Simulation summary

Task: estimate the optB88-vdW//rev-vdW-DF2 result for the decomposition of TiCl4* into TiCl3* and Cl* over Si-terminated C54 TiSi2(111) with N(CH3)2 preadsorbed at 3.7 × 10¹⁴ cm⁻² (surface cell area 1.36 nm²) (remark: the same calculation in rev-vdW-DF2 missed its lab check on clean surfaces' barriers; the surface itself rearranges; the layer rearranges into a higher form than its reference, and a lower one may exist).
Answer: E_a from the adsorbed reactant 1.25 eV and E_TS relative to the gas-phase reactant 0.38 eV

Task: estimate the r2SCAN+rVV10//rev-vdW-DF2 result for the conversion of adsorbed N2H4 to adsorbed NH2NH plus adsorbed hydrogen on Ru(0001) covered beforehand by 1.3 DMBD per nm² (1.59 nm² cell, dmbd: 2,3-dimethylbutadiene) (remark: the same calculation in rev-vdW-DF2 missed its lab check on clean surfaces' barriers).
Answer: E_a from the adsorbed reactant 0.93 eV and E_a of the reverse step, with the products adsorbed apart as the reference 1.71 eV

Task: estimate the optB88-vdW//rev-vdW-DF2 result for the dissociation of adsorbed MoF6 into adsorbed MoF5 and F on Mo-covered, Si-terminated tetragonal MoSi2(112) (19.4 Mo nm⁻²) (surface cell area 1.24 nm²) (remark: the same calculation in rev-vdW-DF2 missed its lab check on clean surfaces' barriers; an adsorbed state may be short-lived; further bonds break past the saddle).
Answer: E_a from the adsorbed reactant 0.06 eV

Q: What does r2SCAN+rVV10//rev-vdW-DF2 give for the reaction Cu(hfac)(vtms)* → Cu(CF3C(O)CC(CF3)O)(vtms)* + H* on Al-terminated θ-CuAl2(001) precovered with 21.9 Cu per nm² (1.83 nm² cell, hfac: hexafluoroacetylacetonate, vtms: vinyltrimethylsilane, SiC5H12) (remark: the same calculation in rev-vdW-DF2 missed its lab check on clean surfaces' barriers; the surface itself rearranges; the layer rearranges into a lower form than its reference; it may split as it lands; counts from the reactant's rearranged layer; the top may be too high, as its layer is in a higher form than the reactant's; the layer is metastable)?
A: The E_a from the adsorbed reactant is 1.77 eV.

Q: What does r2SCAN+rVV10//rev-vdW-DF2 give for the elementary step SiHCl3* → SiHCl2* + Cl* on the Si-precovered (15.8 per nm²) Si-terminated PtSi(011) surface, axes b < a < c (surface cell area 1.58 nm²) (remark: the same calculation in rev-vdW-DF2 missed its lab check on clean surfaces' barriers; the search may have missed a lower arrangement of the layer; the saddle is mainly another motion than the bond's breaking)?
A: The E_a from the adsorbed reactant is 0.60 eV and the E_TS relative to the gas-phase reactant is 0.16 eV.

Q: What does RPBE//rev-vdW-DF2 give for the reaction SiH2I2* → SiHI2* + H* on Ni/Si-terminated NiSi(111) precovered with 0.6 iPr-dad per nm² (1.54 nm² cell, iPr-dad: 1,4-diisopropyl-1,4-diazabutadiene) (remark: an adsorbed state may be short-lived; a lower path, on which other bonds change too, may exist; further bonds break past the saddle)?
A: The E_a from the adsorbed reactant is 1.26 eV.

Task: estimate the optB88-vdW//rev-vdW-DF2 result for the reaction Ti(CH2)(CH3)* → Ti(CH3)* + CH2* on Si/Ti-terminated Ti5Si3(0001) (remark: the same calculation in rev-vdW-DF2 missed its lab check; the program warned about an electronic state).
Answer: E_a from the adsorbed reactant 0.05 eV

Q: What does rev-vdW-DF2 give for the reaction Sc(N(CH3)2)3* → Sc(N(CH3)2)2* + N(CH3)2* on Al/Sc-terminated Al3Sc(111) precovered with 5.4 C2H5 per nm² (surface cell area 2.03 nm²) (remark: this method missed its lab check on clean surfaces' barriers; the layer rearranges into a higher form than its reference, and a lower one may exist)?
A: The E_a from the adsorbed reactant is 1.95 eV and the E_TS relative to the gas-phase reactant is 0.99 eV.

Task: estimate the RPBE//rev-vdW-DF2 result for the decomposition of chemisorbed or physisorbed AlClF2 to surface-bound AlF2 and Cl on Al/Ru-terminated RuAl(110).
Answer: E_a from the adsorbed reactant 0.15 eV and E_TS relative to the gas-phase reactant -1.02 eV

Q: What does rev-vdW-DF2 give for Ni(iPr-amd)2* -> Ni(CH3CH(CH2)NC(CH3)NCH(CH3)CH3)(iPr-amd)* + H* on NiAl(110) (Al/Ni termination) precovered with 3.0 C2H5 per nm² (1.64 nm² cell, iPr-amd: N,N'-diisopropylacetamidinate) (remark: this method missed its lab check on clean surfaces' barriers; the surface itself rearranges)?
A: The E_a from the adsorbed reactant is 1.50 eV.

Task: estimate the r2SCAN+rVV10//rev-vdW-DF2 result for the decomposition of chemisorbed or physisorbed HfH(NH2)Cl to surface-bound HfH(NH2) and Cl on Hf/N-terminated HfN(100) (remark: the same calculation in rev-vdW-DF2 missed its lab check).
Answer: E_a from the adsorbed reactant 0.75 eV

Q: What does r2SCAN+rVV10//rev-vdW-DF2 give for the reaction Ir(EtCp)(chd)* → Ir(EtCp)* + chd* on Ir(100) (chd: 1,3-cyclohexadiene) (remark: the same calculation in rev-vdW-DF2 missed its lab check; an adsorbed state has a lower form, perhaps behind a barrier; a much lower path may exist; DFT didn't follow the whole path)?
A: The E_a from the adsorbed reactant is 2.69 eV.

Task: estimate the RPBE//rev-vdW-DF2 result for the Al(CH3)2–H bond-breaking step AlH(CH3)2* → Al(CH3)2* + H* on Al-terminated Al3Ta(110) with 8.6 CH3O nm⁻² preadsorbed (surface cell area 1.4 nm²) (remark: the surface itself rearranges; the layer rearranges into a higher form than its reference, and a lower one may exist; an adsorbed state may be short-lived; the layer has a lower arrangement that the search missed; the barrier may be too low, as DFT didn't follow the whole path; the reactant is unbound in this method, so this means little).
Answer: E_a from the adsorbed reactant 0.71 eV

Q: What does RPBE//rev-vdW-DF2 give for the reaction HI* → H* + I* on Rh(111) precovered with 1.3 hfac per nm² (1.57 nm² cell, hfac: hexafluoroacetylacetonate) (remark: the saddle is mainly another motion than the bond's breaking)?
A: The E_a from the adsorbed reactant is 0.18 eV and the E_a of the reverse step, with the products adsorbed apart as the reference is 1.90 eV.

Q: What does optB88-vdW//rev-vdW-DF2 give for CH3* → CH2* + H* over the clean Al-terminated D023-ZrAl3(110) surface (remark: the same calculation in rev-vdW-DF2 missed its lab check)?
A: The E_a from the adsorbed reactant is 1.35 eV.

Task: estimate the rev-vdW-DF2 result for *MoOBr2 → *MoOBr + *Br on Mo5Si3(110) (Si-terminated) (remark: this method missed its lab check).
Answer: E_a from the adsorbed reactant 0.99 eV